DFT results

Mo3S3Br in R-3 by DFT (r2SCAN) => net magnetic moment μ 0.00 μB per atom
Ga2TeS2 in Cc by r2SCAN+rVV10 => net magnetic moment μ 0.00 μB per atom
sillenite Bi12ZnO20 by DFT (r2SCAN) (remark: the magnetic order is undecided) => net magnetic moment μ 0.05 μB per atom
Mg2ZnP2 in P3m1 by DFT (r2SCAN) => net magnetic moment μ 0.00 μB per atom
KCaBiCl6 in P-31c by hybrid DFT (HSE06) => net magnetic moment μ 0.00 μB per atom
YZr2Sn in Cmcm by DFT (r2SCAN) => net magnetic moment μ 0.00 μB per atom
Cs3Na2I5 in Immm by r2SCAN+rVV10 => net magnetic moment μ 0.00 μB per atom
modified spinel Mg2SiO4 by DFT (r2SCAN) => net magnetic moment μ 0.00 μB per atom